DFT results

| Crystal | System | Theory | Remark | Result |
|---|---|---|---|---|
| Nb_6 cluster on the clean MgO(100) surface | most favorable stacked or standing-up configuration | r2SCAN+rVV10 | - | minimum intra-cluster Nb-Nb bond length 2.21 angstrom; distance to the nearest surface O atom 2.16 angstrom; Bader charge transfer from the cluster to the support (positive when the cluster loses electrons) -0.05 e; net spin magnetisation of the cluster by Hirshfeld partitioning 1.6 Bohr magnetons; adhesion energy from a single-point free-cluster reference at the supported geometry (positive if bound) 4.75 eV |
| Nb_6 on OH-covered monoclinic HfO<sub>2</sub>(-111) (terminal OH: 2.3 nm⁻², bridging OH: 2.3 nm⁻²) | most favorable stacked or standing-up configuration | r2SCAN+rVV10 | the program warned about an electronic state | minimum intra-cluster Nb-Nb bond length 2.22 angstrom; distance to the nearest surface O atom 2.07 angstrom; Bader charge transfer from the cluster to the support (positive when the cluster loses electrons) 1.21 e; net spin magnetisation of the cluster by Hirshfeld partitioning 0.0 Bohr magnetons; adhesion energy from a single-point free-cluster reference at the supported geometry (positive if bound) 7.03 eV |
| supported Nb_3 cluster on the θ-TaN(0001) surface with a complete NH layer in the next N positions | lowest in energy among the flat-lying isomers | DFT-PBEsol | an idealized termination | minimum intra-cluster Nb-Nb bond length 2.73 angstrom; distance to the nearest surface N atom 2.06 angstrom; Bader charge transfer from the cluster to the support (positive when the cluster loses electrons) 2.70 e; net spin magnetisation of the cluster by Hirshfeld partitioning 0.0 Bohr magnetons; adhesion energy from a single-point free-cluster reference at the supported geometry (positive if bound) 8.62 eV |
| 5-atom Nb cluster on α-SiO<sub>2</sub>(101) (cristobalite) with a surface F density of 4.9 nm⁻² | most favorable stacked or standing-up configuration | r2SCAN+rVV10 | - | minimum intra-cluster Nb-Nb bond length 2.36 angstrom; distance to the nearest surface O atom 2.27 angstrom; Bader charge transfer from the cluster to the support (positive when the cluster loses electrons) 1.30 e; net spin magnetisation of the cluster by Hirshfeld partitioning 1.0 Bohr magnetons; adhesion energy from a single-point free-cluster reference at the supported geometry (positive if bound) 2.53 eV |